First-principles data

Calculations on Pbca HfO₂ (201) (long axis a, with water at a chemical potential of -1.5 eV from a free molecule's energy at 0 K, lowest termination found) with r2SCAN+rVV10 (remark: not checked against measurements) yield a water coverage of 4.1 H2O per nm². Calculations on the (001) surface of β (C2/m) Ga2O3 (in H2O at Δμ = -1.5 eV (reference: free H2O molecule at 0 K), lowest-γ termination found) with r2SCAN+rVV10 (remark: not checked against measurements) yield a water coverage of 5.4 H2O per nm².